Calculated properties

We ran GLLB-SC on double perovskite WMgCa<sub>2</sub>O<sub>6</sub> and found that its calculated excess of the least direct gap over the band gap in GLLB-SC is 0.07 eV. We ran GLLB-SC on CsCl-type TlI and found that its calculated excess of the least direct gap over the band gap in GLLB-SC is 0.41 eV. When BeOHF [Pmn2<sub>1</sub>, No. 31] is calculated with GLLB-SC, the calculated excess of the least direct gap over the band gap in GLLB-SC is 0.13 eV. We ran GLLB-SC on IrSrH<sub>7</sub> [P2<sub>1</sub>2<sub>1</sub>2<sub>1</sub>, No. 19] and found that its calculated excess of the least direct gap over the band gap in GLLB-SC is 0.00 eV. We ran GLLB-SC on TlIrK<sub>2</sub>H<sub>6</sub> [Fm-3m, No. 225] and found that its calculated excess of the least direct gap over the band gap in GLLB-SC is 0.01 eV.